compound; case; method; remark; result
α-cristobalite SiO2(101) with 4.9 single silanols per nm²; "band of the Si-O stretch of OH bonded to Si (mixed with the bend of OH bonded to Si; the lower in wavenumber of 2 such; 2 modes per cell) at the reacting site after the step O-H* + SiMe3(OEt) → O-SiMe2(OEt)* + CH4, 1.6 nm² cell"; rev-vdW-DF2; "not checked against measurements; the product may have lower forms"; infrared intensity per cell for polarization perpendicular to the surface 210 km/mol
silicon (001) (clean, 2x1 reconstruction); band of the antisymmetric deformation of SnH3 bonded to Ge (2 modes per cell) at the reacting site after the step SnH4(g) → SnH3* + H* (at neighbouring atoms of two dimers in one row (bare Ge and bare Ge)), 2.4 nm² cell; r2SCAN+rVV10; "not checked against measurements; the product may have lower forms"; infrared intensity per cell for polarization perpendicular to the surface 2.8 km/mol
a-InGaZnO4 with 6.9 surface OH sites per nm²; band of the twist of SiH2 bonded to N and O (one mode per cell) at the reacting site before the step O-SiH2(NEt2)* + H2O → O-SiH2(OH)* + HNEt2 (earlier: SiH2(NEt2)2 binds at O-H and loses NEt2 as HNEt2), 1.2 nm² cell; PBEsol; "not checked against measurements; one small patch, and a learned potential made the glass; rough, from few k-points"; IR band intensity per simulation cell (sum over both field directions parallel to the surface) 110 km/mol
Mo(110) with no preadsorbed species; band of the symmetric Mo-C stretch of C bonded to three Mo and O (one mode per cell) at the reacting site after the step Ru(dmbd)(CO)3 → Ru(dmbd)(CO)2* + CO* (dmbd = 2,3-dimethylbutadiene), 1.1 nm² cell; rev-vdW-DF2; "not checked against measurements; the product may have lower forms"; infrared intensity per cell for polarization perpendicular to the surface 0.0 km/mol
clean β-Si3N4(0001) surface; "band of the antisymmetric Si-N stretch of N bonded to three Si (mixed with the skeletal bend at Si bonded to three C and N; the higher in wavenumber of 2 such; one mode per cell) at the reacting site after the step SiMe3(NMe2) → SiMe3* + NMe2*, 1.5 nm² cell"; PBEsol; "not checked against measurements; the product may have lower forms"; infrared intensity per cell for polarization perpendicular to the surface 5.4 km/mol
Ru(0001) with no preadsorbed species; "band of the antisymmetric deformation of CH3 bonded to Si (the lower in wavenumber of 2 such; one mode per cell) at the reacting site after the step SiMe3* → SiMe2* + Me* (earlier: SiMe3(NMe2) dissociates at its bond to NMe2), 1.0 nm² cell"; rev-vdW-DF2; "not checked against measurements; the product may have lower forms"; infrared intensity per cell for polarization perpendicular to the surface 0.1 km/mol
bare Ir(111); band of the antisymmetric Ga-C stretch of CH3 bonded to Ga (one mode per cell) at the reacting site after the step GaMe3 → GaMe2* + Me*, 1.0 nm² cell; rev-vdW-DF2; "not checked against measurements; the product may have lower forms"; infrared intensity per cell for polarization perpendicular to the surface 0.1 km/mol
bare AlN(10-10) surface with no adsorbates; "band of the antisymmetric deformation of CH3 bonded to N (mixed with the umbrella of CH3 bonded to N; 17 modes per cell) at the reacting site after the step Hf(NMe2)4 → Hf(NMe2)3* + NMe2*, 0.9 nm² cell"; HSE06-D3(BJ); "not checked against measurements; this method's intensities are noisy here, and weak ones by twofold or more; the product may have lower forms"; infrared intensity per cell for polarization perpendicular to the surface 26 km/mol
clean monoclinic HfO2(-111) surface; band of the antisymmetric Si-Cl stretch of Cl bonded to Si (one mode per cell) at the reacting site after the step SiCl4 → SiCl3* + Cl*, 1.3 nm² cell; PBEsol; "not checked against measurements; the product may have lower forms; rough, from few k-points"; IR band intensity per simulation cell (sum over both field directions parallel to the surface) 320 km/mol
germanium (001) (clean, 2x1 reconstruction); band of the rock of GeH3 bonded to Ge (2 modes per cell) at the reacting site after the step GeH4(g) → GeH3* + H* (at the two atoms of one dimer (bare Ge and bare Ge)), 2.6 nm² cell; r2SCAN+rVV10; "not checked against measurements; the product may have lower forms"; infrared intensity per cell for polarization perpendicular to the surface 0.8 km/mol
clean monoclinic ZrO2(-111) surface; "band of the rock of CH3 bonded to Si (the higher in wavenumber of 2 such; 3 modes per cell) at the reacting site after the step SiMe3(NMe2) → SiMe3* + NMe2*, 1.3 nm² cell"; PBEsol; "not checked against measurements; the product may have lower forms; rough, from few k-points"; IR band intensity per simulation cell (sum over both field directions parallel to the surface) 350 km/mol